the CdCu2Y2 (001) surface (space group #127) was studied in r2SCAN, where its surface energy per unit area equals 1.24 J/m2.

Within r2SCAN+rVV10, the GdKRb2I6 (22-1) surface (space group #5) is found to have a surface energy per unit area of 0.19 J/m2.

Within r2SCAN+rVV10, the InAu2Th (111) surface (space group #225) is found to have a surface energy per unit area of 1.30 J/m2.

ZnAg2SiTe4 (space group #82) was studied in r2SCAN, where its bulk elastic modulus equals 47 GPa.

Within LDA, the HfSc4N5 (105) surface (space group #71) is found to have a surface energy per unit area of 1.62 J/m2.

Within r2SCAN, Ta2Ba3O7 (space group #139) is found to have a magnetic moment of 0.00 μB per atom.

the CuAl2-type NiTa2 (312) surface (no spin) was studied in r2SCAN, where its surface energy per unit area equals 2.93 J/m2.

Within r2SCAN, Y11Al20MoO48 (space group F222) is found to have a density of 4.58 g/cm^3 and an atomisation energy per atom of 6.72 eV per atom.

Within r2SCAN, the RhMg2Ce (131) surface (space group #63) is found to have an electron work function of 3.21 eV.

TcSc16Bi15O48 (space group #146) was studied in r2SCAN (remark: the magnetic order is undecided), where its magnetic moment equals 0.03 μB per atom.

Zn3Ni2Ti3 (space group #123) was studied in r2SCAN, where its maximum local moment m_max equals 0.71 Bohr magnetons, its saturation magnetic polarisation Js equals 0.00 T, its magnitude of the spin polarization at the Fermi level equals 0.00 % and its energy by which FM order is favored over the best competing order equals -8 meV per magnetic atom.

RhTaO4 (space group I41md) was studied in the study of doping limits (r2SCAN, against HSE06's band edges), where its n-type doping limit below the conduction band minimum equals 1.09 eV, its p-type pinning energy relative to the VBM equals 0.70 eV and its doping limit (lesser of n-type and p-type) equals 0.70 eV.